First-principles data

According to MACE-MPA-0 (machine-learned potential), Ni8CAs (space group P4/mmm, no. 123) has an average volume per atom of 13.0 A^3/atom.
At the PBE level, ordered Ti0.5Hf0.5Si (space group Pmmm, no. 47) shows a theoretical E_gap of 0.00 eV.
According to PBEsol, RbLiTaNbO6 (space group R3m, no. 160) has a formation energy per atom of -2.62 eV/atom.
According to PBE, CsRbClI (space group R3m) (on the lattice of CsKClI) has a theoretical direct band gap of 3.924 eV.
According to r2SCAN, AlB3N2P2 (space group P3m1) has a theoretical E_gap of 1.18 eV.
According to PBEsol, VSi3C4 (space group P3m1, no. 156) has a density of 3.571 g cm⁻³, a ⟨dNN⟩ of 1.894 Å, a unit cell dimension a of 3.087 Å, a lattice parameter c of 10.32 Å and a mean V-site bond distance (CN = 4) of 1.954 Å.
At the PBE level, β-Si3N4 (space group P63/m) (started as P63) shows a relative total energy (P63/m phase taken as zero) of -0.02 meV per atom.
According to PBE+U, Cs2Bi2Cr2O7 (space group C2/m, no. 12) has a formation energy per atom of -1.77 eV/atom.